* monoclinic Ni$_4$B$_3$, -2% biaxial strain parallel to (100): DFT (PBE) maximum distance from B to its first-shell neighbors 2.153 Å, strain perpendicular to the (100) plane 1.564 %
* AlB$_3$N$_4$ (Pmm2, no. 25), pressurized to 4 GPa: PBE+D3(BJ) maximum distance from B to its first-shell neighbors 1.575 Å, relative volume variation -9.132 %